Simulation summary

tetragonal Ga2Cu2Y(100) (P4/nmm), 6.1 Å film | r2SCAN+SOC | surface energy per unit area 1.47 J/m^2
α-Cu2BaS2(001), 10.2 Å film | r2SCAN+D4 (remark: doubtful: it includes the strain energy of another functional's geometry) | surface energy per unit area 0.78 J/m^2
Ba3Ag2Sn2 (C2/m), (010) surface, 12.4 Å film | HSE12 (remark: doubtful: it includes the strain energy of another functional's geometry) | surface energy per unit area 0.59 J/m^2
NaAlH4 (I41/a), (101) surface, 13.5 Å film | r2SCAN+D3(BJ)-ATM | surface energy per unit area 0.33 J/m^2
hexagonal SnTaSe2(11-20) (P-6m2), 5.1 Å film | GGA-PBEsol | surface energy per unit area 0.98 J/m^2
orthorhombic HgCu2GeS2Te2(110) (Fmm2), 11.6 Å film | MACE-MPA-0 (machine-learned potential) | surface energy per unit area 0.28 J/m^2
tetragonal Ti2HfScSb2(100) (I4mm), 9.9 Å film | r²SCAN | surface energy per unit area 1.65 J/m^2
tetragonal PbYb(101) (P4/mmm), 11.0 Å film | GGA-PBEsol | surface energy per unit area 0.68 J/m^2
trigonal ZnAuLaAs2(11-20) (P3m1), 6.5 Å film | r2SCAN+SOC (remark: doubtful: it includes the strain energy of another functional's geometry) | surface energy per unit area 0.73 J/m^2
rhombohedral TiBaH4(11-20) (R-3m), 3.4 Å film | BLYP (remark: doubtful: it includes the strain energy of another functional's geometry) | surface energy per unit area 0.02 J/m^2
tetragonal NiSi(110) (P4/mmm), 9.2 Å film | PET-OMat-S (machine-learned potential) | surface energy per unit area 1.02 J/m^2
trigonal NiSn2F6(10-10) (P-3), 5.1 Å film | SevenNet-0 (machine-learned potential) | surface energy per unit area 0.22 J/m^2
CsLuTe2 (P63/mmc), (11-20) surface, 6.6 Å film | GGA-PBEsol | surface energy per unit area 0.46 J/m^2
Sc3Pt2Sn3 (P-62m), (10-10) surface, 12.8 Å film | HISS (remark: doubtful: it includes the strain energy of another functional's geometry) | surface energy per unit area 1.51 J/m^2
trigonal W3V4Ti2(10-11) (P-3m1), 10.2 Å film | r2SCAN+D3(BJ) (remark: doubtful: it includes the strain energy of another functional's geometry) | surface energy per unit area 3.06 J/m^2
monoclinic AlGaB2P4(010) (Cm), 5.2 Å film | optB88-vdW (remark: doubtful: it includes the strain energy of another functional's geometry) | surface energy per unit area 1.16 J/m^2
tetragonal MgCa2Ba(110) (P4mm), 11.6 Å film | PET-OMat-S (machine-learned potential) | surface energy per unit area 0.34 J/m^2
tetragonal Be2SrN2(101) (I4/mcm), 8.9 Å film | SG4 | surface energy per unit area 1.35 J/m^2
tetragonal ZrScGe(001) (P4/nmm), 22.5 Å film | PET-OMAD-S (machine-learned potential) | surface energy per unit area 0.95 J/m^2
Zr3Ti3GeSi2 (P-62m), (10-10) surface, 12.2 Å film | HSE (remark: doubtful: it includes the strain energy of another functional's geometry) | surface energy per unit area 2.55 J/m^2
tetragonal AlRh2Mg(110) (P4/mmm), 8.5 Å film | r2SCAN+SOC | surface energy per unit area 2.05 J/m^2
monoclinic ZrO2(010) (C2/m), 11.8 Å film | rigid-ion Morse (force field) | surface energy per unit area 2.39 J/m^2; vs measured: ZrO2 (amorphous): mean surface energy 0.7 J/m² (surface enthalpy, derived from experimental data)
monoclinic Ga2In2Mg7(100) (C2/m), 6.8 Å film | PET-OMat-S (machine-learned potential) | surface energy per unit area 0.59 J/m^2
TiAgAl2 (P4mm), (110) surface, 6.3 Å film | r2SCAN+SOC (remark: doubtful: it includes the strain energy of another functional's geometry) | surface energy per unit area 1.33 J/m^2
tetragonal Mo4WTa5(110) (P4/mmm), 6.8 Å film | GGA-PBEsol | surface energy per unit area 3.13 J/m^2
rhombohedral BiMgO3(11-20) (R-3), 11.1 Å film | HSE | surface energy per unit area 0.78 J/m^2
alpha-VAgO3(001), 5.3 Å film | r²SCAN | surface energy per unit area 0.48 J/m^2
monoclinic Cu3YP2(001) (C2/m), 6.3 Å film | HSEsol (remark: doubtful: it includes the strain energy of another functional's geometry) | surface energy per unit area 1.04 J/m^2
SrCa2Au (Pnma), (010) surface, 5.0 Å film | PET-MAD-S 1.6 (machine-learned potential) | surface energy per unit area 0.52 J/m^2
Hf5Rh4Cu (P4/mmm), (110) surface, 6.9 Å film | HISS (remark: doubtful: it includes the strain energy of another functional's geometry) | surface energy per unit area 1.59 J/m^2
monoclinic Ga3P2As(001) (C2/m), 10.0 Å film | GGA-PBEsol | surface energy per unit area 0.96 J/m^2
tetragonal Ni2YbSi2(100) (I4/mmm), 7.8 Å film | MS1 (remark: doubtful: it includes the strain energy of another functional's geometry) | surface energy per unit area 1.51 J/m^2